Computed values

compound, space group, system, functional, remark, result
Sn4Zn4S7Se, #156, on the lattice of Pb4Zn4S7Se, rev-vdW-DF2, -, electronic DOS in a window of about ±0.4 eV centered on the Fermi energy 0.213 states/eV per atom
HfSnTe4, #164, at 4 GPa, r2SCAN+D3(BJ), -, electronic DOS in a window of about ±0.4 eV centered on the Fermi energy 0.308 states/eV per atom
ScAl2B5N8, #156, -, vdW-DF2, "doubtful: the average over energy may be far from the value at the Fermi level itself, and can even change the other way", electronic DOS in a window of about ±0.4 eV centered on the Fermi energy 0.196 states/eV per atom
MnFe8Pd2Ni, #25, -, DFT-r2SCAN, -, electronic DOS in a window of about ±0.4 eV centered on the Fermi energy 0.741 states/eV per atom; spin polarization near the Fermi level -58.70 %; highest spin magnetic moment among all atomic sites 3.196 Bohr magnetons
Y9In3O2, P-3m1, +1.8% shear strain between [11-20] and [1-100], DFT-PBEsol, -, electronic DOS in a window of about ±0.4 eV centered on the Fermi energy 0.771 states/eV per atom; E(ε) − E(0) 1.036 meV atom⁻¹; shear component of the stress tensor 0.793 GPa
SrCu2O3, #59, -2% uniaxial strain along [001], BLYP, -, electronic DOS in a window of about ±0.4 eV centered on the Fermi energy 0.337 states/eV per atom; E(ε) − E(0) 1.739 meV atom⁻¹; uniaxial tensile stress (negative in compression) -1.938 GPa
BaSrMg5Ag5, #47, -, AM05, -, electronic DOS in a window of about ±0.4 eV centered on the Fermi energy 0.512 states/eV per atom
Zr2NbMoS8, #44, -, optPBE-vdW, -, electronic DOS in a window of about ±0.4 eV centered on the Fermi energy 0.344 states/eV per atom
MnSn2TaO8, #65, -, DFT-PBEsol, -, electronic DOS in a window of about ±0.4 eV centered on the Fermi energy 0.186 states/eV per atom; spin polarization near the Fermi level 97.99 %; highest spin magnetic moment among all atomic sites 3.378 Bohr magnetons
Pt3SeS3Te2, #156, P3m1 order with 33% unlike pairs, OFR2, -, electronic DOS in a window of about ±0.4 eV centered on the Fermi energy 0.320 states/eV per atom
Ni2AgCuIn8, P422, -, optPBE-vdW, -, electronic DOS in a window of about ±0.4 eV centered on the Fermi energy 0.467 states/eV per atom
ZrPb2, Fddd, -, rMS-RPBEl, -, electronic DOS in a window of about ±0.4 eV centered on the Fermi energy 0.626 states/eV per atom
Fe5B2Ga, #140, -, DFT-r2SCAN, -, electronic DOS in a window of about ±0.4 eV centered on the Fermi energy 0.514 states/eV per atom; spin polarization near the Fermi level -31.85 %; highest spin magnetic moment among all atomic sites 2.512 Bohr magnetons
Ti6Co5Ir, #71, -, r2SCAN+rVV10, -, electronic DOS in a window of about ±0.4 eV centered on the Fermi energy 0.636 states/eV per atom; spin polarization near the Fermi level 65.31 %; highest spin magnetic moment among all atomic sites 1.469 Bohr magnetons
SrMg2Ir4Si4, #121, -, DFT-HSE06, -, electronic DOS in a window of about ±0.4 eV centered on the Fermi energy 0.320 states/eV per atom
Ni3PtPd3Al, #15, -, DFT-r2SCAN, -, electronic DOS in a window of about ±0.4 eV centered on the Fermi energy 0.763 states/eV per atom; spin polarization near the Fermi level -53.69 %; highest spin magnetic moment among all atomic sites 0.763 Bohr magnetons
ZrTa5B6, C2/m, -1% biaxial strain in the (001) plane, SG4, -, electronic DOS in a window of about ±0.4 eV centered on the Fermi energy 0.207 states/eV per atom; E(ε) − E(0) 3.883 meV atom⁻¹; avg. in-plane stress (+ = tension) -5.065 GPa
CoGa2, Fddd, -, DFT-r2SCAN, doubtful: two programs disagree under PBEsol, electronic DOS in a window of about ±0.4 eV centered on the Fermi energy 0.577 states/eV per atom
Ni6CuAgGa4, #139, +3% biaxial strain in the (100) plane, DFT-PBEsol, -, electronic DOS in a window of about ±0.4 eV centered on the Fermi energy 0.518 states/eV per atom; E(ε) − E(0) 17.11 meV atom⁻¹; avg. in-plane stress (+ = tension) 7.054 GPa
MoReS4, P-3m1, at 0.5 GPa, rev-vdW-DF2, -, electronic DOS in a window of about ±0.4 eV centered on the Fermi energy 0.557 states/eV per atom
Pt5Ga3, Pbam, "-3% uniaxial strain along [001], other dimensions held", rMS-RPBEl, -, electronic DOS in a window of about ±0.4 eV centered on the Fermi energy 0.277 states/eV per atom
Mo2C, Pbcn, -, DFT-PBEsol, -, electronic DOS in a window of about ±0.4 eV centered on the Fermi energy 0.561 states/eV per atom
LaMnSiN, #129, spins alternating (001) planes, DFT-r2SCAN, -, electronic DOS in a window of about ±0.4 eV centered on the Fermi energy 0.530 states/eV per atom; highest spin magnetic moment among all atomic sites 2.440 Bohr magnetons; total energy relative to the ferromagnetically initialized calculation -7.85 meV per Mn atom
TaMoNiAl9, #146, at 20 GPa, DFT-PBEsol, -, electronic DOS in a window of about ±0.4 eV centered on the Fermi energy 0.417 states/eV per atom